Within HSE06-D3(BJ)//r²SCAN+rVV10, the reaction O-H* + Ru(dmbd)(CO)3 → O-Ru(CO)3(dmbd·H)* (Ru(dmbd)(CO)3 = tricarbonyl(2,3-dimethylbutadiene)ruthenium) at a full inhibitor layer of acetic acid (bound by AcOH + OH* → C2H3O2* + H2O; 3.4 per nm²), less one molecule per cell, on amorphous SiO2 with 4.1 OH/nm² (1.45 nm² supercell) (remark: not checked against measurements; one patch of a glass that a learned potential made; the slab has a lower form) is found to have an ETS − E(separated reactants) of 0.67 eV, an activation energy from the adsorbed state of 1.43 eV and a reaction energy to the adsorbed products, relative to the separated reactants of -0.33 eV.
Within HSE06-D3(BJ)//r²SCAN+rVV10, the reaction N-[C6H12BO2]* + MoCl5 → N-MoCl4* + [C6H12BO2]Cl at a full inhibitor layer of pinacolborane (bound by HBpin + H* → BC6H12O2* + H2; 1.7 per nm²) on amorphous Si3N4 with 4.3 NH2 and 4.3 NH per nm² (1.16 nm² cell) (remark: not checked against measurements; its edge-sharing tetrahedra may be unusually reactive; one patch of a glass that a learned potential made; the slab has a lower form) is found to have an ETS − E(separated reactants) of 1.24 eV, a reaction energy to the adsorbed products, relative to the separated reactants of -0.52 eV and a reaction energy to the fully separated products, referenced to the separated reactants of -0.27 eV.
Within rev-vdW-DF2//r²SCAN+rVV10, the reaction Hf(OtBu)4 → C16H35HfO4* + H* (by C-H scission; Hf(OtBu)4 = tetrakis(tert-butoxo)hafnium) at a full inhibitor layer of butanal (bound by butanal → C4H7O* + ½ H2; 4.0 per nm²), less one molecule per cell, on W(110) (clean surface) (1.48 nm² supercell) (remark: not checked against measurements) is found to have an ETS − E(separated reactants) of 0.13 eV, an activation energy from the adsorbed state of 1.08 eV, a shift of the transition-state energy by the inhibitor, inhibited less uninhibited surface, each at its best site of 2.36 eV and a reaction energy to the adsorbed products, relative to the separated reactants of -0.71 eV.
Within HSE06-D3(BJ)//r²SCAN+rVV10, the reaction O-[C2H6ClSi]* + MoCl5 → O-MoCl4* + [C2H6ClSi]Cl at a full inhibitor layer of dichlorodimethylsilane (bound by SiMe2Cl2 + H* → SiC2H6Cl* + HCl; 3.6 per nm²) on amorphous Al2O3 with 7.2 OH/nm² (1.11 nm² supercell) (remark: not checked against measurements; from a constrained structure, not a true saddle; one patch of a glass that a learned potential made; the slab has a lower form) is found to have an ETS − E(separated reactants) of 2.88 eV and an activation energy from the adsorbed state of 3.52 eV.
The reaction HBpin → C6H12BO2* + H* (by C-H scission; HBpin = pinacolborane) on bare Ru(0001) (1.01 nm² cell) was studied in rev-vdW-DF2//r²SCAN+rVV10 (remark: r2SCAN+rVV10 missed its lab check on barriers; other bonds change too), where its ETS − E(separated reactants) equals -0.97 eV and its largest on-path barrier, referenced to a local minimum along the path equals 0.57 eV.